Calculations on gaseous GaCl2(NH2)⁻ (doublet, anion of: amidodichlorogallium) with ωB97X-D3(BJ) yield a Ga-Cl distance (center to ligand) of 2.290 Å, a Ga-N distance of 1.909 Å, a Cl-Ga-Cl angle of 109 degrees and a Cl-Ga-N angle of 106 degrees. With ωB97X-D3(BJ), we obtain for gaseous GaCl2(NHtBu) (name: (tert-butylamido)dichlorogallium) a Ga-Cl distance (center to ligand) of 2.127 Å, a Ga-N distance of 1.793 Å, a Cl-Ga-Cl angle of 117 degrees, a smallest Cl-Ga-N angle of 119 degrees and a largest Cl-Ga-N angle of 125 degrees.